Calculated properties

When the reaction O-H* + SiMe3(NMe2) → O-SiMe3* + HNMe2 (SiMe3(NMe2) = (dimethylamino)trimethylsilane) on hydroxylated m-ZrO₂(1̄11) with 4.5 × 10¹⁴ bridging OH/cm² (cell footprint 1.33 nm²) is calculated with optB88-vdW//r²SCAN+rVV10 (remark: r2SCAN+rVV10 missed its lab check on barriers; includes a rearrangement of the surface), the activation barrier from the adsorbed state is 0.80 eV.

We ran LAK on r²SCAN geometries on an O atom (bonded to 4 In at 2.10 to 2.35 Å) in amorphous In-Ga-Zn oxide (In:Ga:Zn = 10:1:1) (defect-free, quenched sample 3) (remark: such values missed their lab check; a learned potential made the glass) and found that its C_Q(¹⁷O) is -2.32 MHz.